Calculated properties

1. amorphous In-Zn oxide (In:Zn = 1:3), 81 O atoms, defect-free, quenched sample 6: r2SCAN meta-GGA (remark: such values missed their lab check; a learned potential made the glass) absolute oxygen-17 quadrupolar coupling C_Q averaged over all oxygen atoms 2.52 MHz, average magnitude of C_Q(¹⁷O) for the 10 O atoms bonded to 3 metals 3.67 MHz, average magnitude of C_Q(¹⁷O) for the 71 O atoms bonded to 4 metals 2.36 MHz
2. amorphous gallium zinc oxide with an atomic Ga:Zn ratio of 1:5, 78 O atoms, no defects, quench #5: r2SCAN meta-GGA (remark: such values missed their lab check; a learned potential made the glass) absolute oxygen-17 quadrupolar coupling C_Q averaged over all oxygen atoms 3.09 MHz, average magnitude of C_Q(¹⁷O) for the 22 O atoms bonded to 3 metals 4.47 MHz, average magnitude of C_Q(¹⁷O) for the 54 O atoms bonded to 4 metals 2.54 MHz
3. amorphous indium gallium oxide with an atomic In:Ga ratio of 1:2, 108 O atoms, no defects, quench #3: HSE06 on r2SCAN geometries (remark: such values missed their lab check; a learned potential made the glass) absolute oxygen-17 quadrupolar coupling C_Q averaged over all oxygen atoms 4.47 MHz, average magnitude of C_Q(¹⁷O) for the 78 O atoms bonded to 3 metals 5.19 MHz, average magnitude of C_Q(¹⁷O) for the 30 O atoms bonded to 4 metals 2.59 MHz
4. a-InGaZnO (In:Ga:Zn = 5:1:6), 90 O atoms, no defects, quench #5: HSE06 on r2SCAN geometries (remark: such values missed their lab check; a learned potential made the glass) absolute oxygen-17 quadrupolar coupling C_Q averaged over all oxygen atoms 3.22 MHz, average magnitude of C_Q(¹⁷O) for the 24 O atoms bonded to 3 metals 4.68 MHz, average magnitude of C_Q(¹⁷O) for the 66 O atoms bonded to 4 metals 2.68 MHz
5. amorphous gallium zinc oxide with an atomic Ga:Zn ratio of 5:1, pristine: LAK on r2SCAN geometries (remark: such values missed their lab check; a learned potential made the glass) average absolute oxygen-17 quadrupole coupling constant C_Q (mean of 8 quenched samples) 4.64 MHz, average absolute oxygen-17 quadrupole coupling constant C_Q (smallest of 8 quenched samples) 4.47 MHz, largest site-averaged ¹⁷O C_Q magnitude among 8 quenched models 4.90 MHz, 1σ of the mean absolute ¹⁷O C_Q over 8 quenched samples 0.16 MHz, average absolute ⁶⁷Zn quadrupole coupling constant C_Q over 8 quenched models 21.1 MHz, lowest average absolute ⁶⁷Zn quadrupole coupling constant C_Q of 8 quenched models 18.1 MHz
6. a-InGaZnO (In:Ga:Zn = 1:1:4), pristine: r2SCAN meta-GGA (remark: such values missed their lab check; a learned potential made the glass) average absolute oxygen-17 quadrupole coupling constant C_Q (mean of 6 quenched samples) 3.07 MHz, average absolute oxygen-17 quadrupole coupling constant C_Q (smallest of 6 quenched samples) 2.97 MHz, largest site-averaged ¹⁷O C_Q magnitude among 6 quenched models 3.19 MHz, 1σ of the mean absolute ¹⁷O C_Q over 6 quenched samples 0.08 MHz, average absolute ⁶⁷Zn quadrupole coupling constant C_Q over 6 quenched models 20.1 MHz, lowest average absolute ⁶⁷Zn quadrupole coupling constant C_Q of 6 quenched models 18.3 MHz